DFT results

* single Ir adatom on the Ir_0.75Cr_0.25 surface alloy on Ir(111) (alloyed in the top layer only): RPBE (remark: not checked against measurements; the program warned about an electronic state; the added element's arrangement is assumed) E<sub>d</sub> (hopping, easiest direction) 0.464 eV
* non-crystalline HfO<sub>2</sub> with 6.7 surface OH groups per square nanometer, reaction O-H* + Hf(NMe2)4 → O-Hf(NMe2)3* + HNMe2 (Hf(NMe2)4 = tetrakis(dimethylamido)hafnium) at a full inhibitor layer of ethanethiol (bound by EtSH + OH* → C2H5S* + H2O; 3.3 per nm²), in-plane cell area 1.19 nm²: optB88-vdW//r2SCAN+rVV10 (remark: not checked against measurements; one patch of a glass that a learned potential made) energy change of reaction from isolated reactants to adsorbed products -1.02 eV, reaction energy between isolated reactants and isolated products -1.15 eV
* glassy InGaZnO<sub>4</sub>, O atom (bonded to 4 In; 3.58 Å from the defect) at interstitial H (charge -1; as a hydroxyl; nearest metals Ga at 2.3 Å, In at 2.4 Å, Ga at 2.4 Å, Ga at 2.6 Å and In at 3.0 Å): r2SCAN meta-GGA (remark: such values missed their lab check; a learned potential made the glass; metals trap two of the electrons, and in HSE06 such forms are almost never as stable as charge +1; includes a lasting rearrangement of the glass) ¹⁷O quadrupolar coupling constant C_Q -1.92 MHz, η<sub>Q</sub> 0.50
* bare Si(100) in the p(2×2) buckled-dimer reconstruction, Cl atom (bonded to Si of the surface; one of 3 alike) of reacted NbCl5 (split into Cl2Nb (on Si) and 3 × Cl (on Si)), surface coverage 0.85 nm⁻²: r2SCAN+rVV10 (remark: other products may be lower) chlorine–silicon bond distance to the surface 2.07 Å, z − z(top heavy atom of the adsorbate-free surface) 1.5 Å
* polar orthorhombic Hf<sub>0.5</sub>Zr<sub>0.5</sub>O<sub>2</sub>(001) thin film (space group Pca2_1) with silicon-terminated WSi<sub>2</sub>(001) top and bottom electrodes shorted together, 8 cation planes thick, ordered alloy, tetragonal WSi2 strained to fit the film, abrupt single-domain model, polarization counted from cubic fluorite: r2SCAN+rVV10 (remark: the same calculation in HSE06 missed its lab check) electron injection barrier at the electrode from which the polarization points away 1.53 eV, electron SBH at the interface on the head side of the polarization vector 2.13 eV, E<sub>F</sub> − E<sub>V</sub> at the interface that the polarisation points away from 3.10 eV, depth of the valence-band maximum below the electrode Fermi level (P toward the interface) 2.50 eV
* clean Mo(110) surface, reaction [C5H4N]* + Mo(PhEt)2 → [C5H4N]Mo(PhEt)* + PhEt (Mo(PhEt)2 = bis(ethylbenzene)molybdenum) at a full inhibitor layer of pyridine (bound by pyridine → C5H4N* + ½ H2; 4.6 per nm²), in-plane cell area 1.54 nm²: r2SCAN+rVV10 (remark: not checked against measurements; a structure isn't fully relaxed; from a constrained structure, not a true saddle) ΔE<sub>TS</sub> (vs. separated reactants) 2.29 eV, reaction barrier from the adsorbed state 3.09 eV
* F interstitial in 5:1:6 (In:Ga:Zn) amorphous In-Ga-Zn oxide, at a site where it rests at charge -1 as a fluoride ion, with F bonded to Ga at 1.89 Å, Zn at 2.04 Å, In at 2.51 Å, Fermi level at the conduction band minimum, against ½F2: HSE06 hybrid DFT (remark: a learned potential made the glass; not checked against measurements; one site in one model) formation energy in charge state -1 -2.20 eV
* vapor-phase exchange reaction of InF<sub>3</sub> with SiH<sub>3</sub>N(CH<sub>3</sub>)<sub>2</sub> yielding In(N(CH<sub>3</sub>)<sub>2</sub>)F<sub>2</sub> and SiH<sub>3</sub>F: ωB97X-D3(BJ) In–N internuclear separation for the new bond in the first-listed product 1.97 Å, Mayer bond order of the new In-N bond in the first product 1.12, partial atomic charge (Hirshfeld) on In in product 1 0.83 e, length of the new silicon–fluorine bond in the second reaction product 1.61 Å, Mayer's bond order for the new silicon-fluorine bond in the second-listed product 1.06, Hirshfeld partial charge q(Si) in the second product 0.43 e
* gaseous TiCp2Cl2, name: dichlorobis(cyclopentadienyl)titanium: binary-encounter-Bethe (BEB) theory on Hartree-Fock orbitals with an ωB97M-V threshold (remark: not checked against measurements; Hartree-Fock's electronic state may differ from DFT's) total electron-impact ionization cross section at the peak 30.3 Å², electron energy E<sub>max</sub> at peak ionization cross section 74 eV
* reaction [TaO(NH<sub>3</sub>)(OH)<sub>3</sub>(H<sub>2</sub>O)] (distorted octahedral, S = 0) → [TaO(NH<sub>3</sub>)(OH)<sub>3</sub>] (trigonal bipyramidal, S = 0) in water, water gained or lost referenced to the liquid: r2SCAN-D4/SMD//B3LYP-D4 with no outer waters (remark: not checked against measurements) standard Gibbs free energy change at 25 °C 6.6 kJ/mol
* AlRu (Pm-3m), freestanding [100]-oriented nanowire, 1.17 nm in diameter,, 24 atoms/cell, cell formula Al<sub>12</sub>Ru<sub>12</sub>: r2SCAN meta-GGA (remark: magnetic here, unlike the bulk, perhaps spuriously) average bond length change upon relaxation from the ideal cut -1.2 %, max. NW cross-sectional width (nucleus to nucleus) 11.4 Å
* S substituting on the Si site at the (211) twin interface in C11b-type MoSi<sub>2</sub>, one Si atom replaced by solute per 0.85 nm² of GB, 2.0 Å from the boundary plane: r2SCAN meta-GGA (remark: not checked against measurements) E<sub>seg</sub> relative to a substitutional site in bulk MoSi<sub>2</sub> (negative if bound) -0.14 eV
* wz-AlN:Zn,Zr with 16.7% Zn and 16.7% Zr as percentages of all cation sites, (0001) film, ε<sub>xx</sub> = ε<sub>yy</sub> = 0%, single SQS cell (Al<sub>32</sub>Zn<sub>8</sub>Zr<sub>8</sub>N<sub>48</sub>): r2SCAN+rVV10 mean Z*<sub>⊥</sub>(Al), perpendicular to c 2.64 e, Z*<sub>33</sub>(Al), mean, with axis 3 along c 2.77 e, mean Z*<sub>⊥</sub>(Zn), perpendicular to c 1.83 e, Z*<sub>33</sub>(Zn), mean, with axis 3 along c 1.96 e, mean Z*<sub>⊥</sub>(Zr), perpendicular to c 3.93 e, Z*<sub>33</sub>(Zr), mean, with axis 3 along c 4.31 e
* the gas-phase reaction Al(N(CH3)2)2(iPr-amd) → Al(CH3CH(CH2)NC(CH3)NCH(CH3)CH3)(N(CH3)2) + HN(CH3)2, iPr-amd: N,N'-diisopropylacetamidinate: ωB97M(2)//PBE0-D3(BJ) (remark: not checked against measurements) enthalpy change for the reaction at 298 K 210.1 kJ/mol
* Cl_O in amorphous In-Zn oxide (In:Zn = 1:3), on a fourfold-coordinated O site with Zn (1.95, 1.98, 2.01 Å) and In (2.22 Å) neighbors in the pristine host: HISS (remark: a learned potential made the glass; not checked against measurements; one site in one model) O vacancy filling energy relative to ½Cl<sub>2</sub> (q = 0 empty, q = +1 filled, E<sub>F</sub> at the CBM, negative if exothermic) -2.21 eV, O vacancy filling energy relative to ½Cl<sub>2</sub> (q = +2 empty, q = +1 filled, E<sub>F</sub> at the CBM, negative if exothermic) -3.92 eV
* monoclinic ZrO2 (P21/c), Mo on Zr's site, charge +2, atom: O with 1 Mo at 1.83 Å and 2 Zr at 2.25 to 2.31 Å, 1.8 Å from the defect: r2SCAN ΔSCF (remark: such values missed their lab check) O 1s core-level shift relative to the same site in the perfect crystal 1.36 eV, O 1s binding energy minus its site-averaged value in the defect-free lattice 1.14 eV, O 1s BE shift due to initial-state effects, relative to the same lattice site in the pristine bulk 1.87 eV, core-hole screening component of the oxygen 1s XPS chemical shift vs. the same crystallographic site in the defect-free crystal -0.51 eV